{"compound": "amorphous SiO2 surface bearing 4.1 OH groups per nm²", "system": "reaction [C2H3O2]* + Ru(chd)(CO)3 → [C2H3O2]Ru(chd)(CO)2* + CO (Ru(chd)(CO)3 = tricarbonyl(1,3-cyclohexadiene)ruthenium) at a full inhibitor layer of acetic acid (bound by AcOH + OH* → C2H3O2* + H2O; 3.4 per nm²), less one molecule per cell,, surface cell area 1.45 nm²", "method": "rev-vdW-DF2//r2SCAN+rVV10", "remark": "not checked against measurements; from a constrained structure, not a true saddle; one patch of a glass that a learned potential made; the slab has a lower form", "E_TS relative to the separated reactants [eV]": 1.16, "barrier height measured from the adsorbed state [eV]": 1.73}